SmCoGe (samarium cobalt germanide) [No. 62], (100) face, 10.9 Å thin film
functional: MACE-MPA-0 (machine-learned potential)
surface energy per unit area: 1.4 J/m2

YScSb₂ (yttrium scandium antimonide) [No. 164]
functional: hybrid DFT (HSE06)
remark: doubtful
average DOS within approximately ±0.4 eV of the Fermi level: 0.134 states/eV per atom